DFT results

ZrTa6C7 (space group R-3m) (+1.5% biaxial strain in the (0001) plane) was studied in PBEsol, where its electronic density of states near the Fermi level (within about 0.4 eV) equals 0.300 states/eV per atom, its elastic strain energy equals 9.634 meV atom⁻¹ and its direction-averaged in-plane stress σip (positive for tension) equals 9.034 GPa.
tetragonal vanadium dioxide (space group I4/mmm) (+1% isotropic strain within the (100) plane) was studied in r2SCAN, where its electronic density of states near the Fermi level (within about 0.4 eV) equals 0.314 states/eV per atom, its spin polarisation near the Fermi level equals 97.73 %, its largest local magnetic moment (spin contribution) equals 1.050 μ_B, its elastic strain energy equals 0.505 meV atom⁻¹ and its direction-averaged in-plane stress σip (positive for tension) equals 0.294 GPa.